{"compound": "gaseous MgCp(SMe)", "system": "name: (cyclopentadienyl)(methanethiolato)magnesium", "method": "G0W0@ωB97X-D3(BJ)//ωB97X-D3(BJ)", "remark": "not checked against measurements", "vertical ionization energy from occupied level 14 (counted from the HOMO, degenerate levels as one) [eV]": 27.2}
{"compound": "a-In–Ga–Zn–O with cation ratio In:Ga:Zn = 1:3:2", "system": "O atom (of those within 4 Å) whose 1s level changes most at an O vacancy (charge +2)", "method": "r²SCAN with a full core hole", "remark": "such values missed their lab check; a learned potential made the glass; some sites include a lasting rearrangement of the glass", "site-averaged oxygen K-edge X-ray absorption centroid shift (33 sites, each referenced to the same atom without the defect) [eV]": -0.11, "shift in the center of gravity of the O K-edge absorption spectrum relative to the same atom in the defect-free structure, lowest value among 33 sites [eV]": -0.66, "highest value over 33 sites of the oxygen K-edge X-ray absorption centroid shift, referenced to the same atom without the defect [eV]": 0.44, "1σ dispersion of the change in X-ray absorption centroid position at the oxygen K edge over 33 sites [eV]": 0.25}
{"compound": "polar orthorhombic (Pca21) ZrO2 with Sc on 12.5% of the cation sites and compensating vacancies on 3.12% of the O sites", "system": "(001) film at +2% biaxial strain, one quasi-random Zr28Sc4O62 cell, single domain, axis 1 the long one and 3 along the polarization as counted from fluorite", "method": "DFT-r2SCAN", "remark": "not checked against measurements; the polar phase is strongly distorted", "33 component of the piezoelectric stress tensor e [C/m²]": -1.48, "31 component of the piezoelectric stress tensor e [C/m²]": -2.32, "32 component of the piezoelectric stress tensor e [C/m²]": -1.82, "15 component of the piezoelectric stress tensor e [C/m²]": -0.33, "24 component of the piezoelectric stress tensor e [C/m²]": 0.46}
{"compound": "alpha-Bi₂Se₃", "system": "Bi-site Li", "method": "r²SCAN+rVV10", "QTAIM charge of the Li atom with the defect in the -2 charge state [e]": 0.90}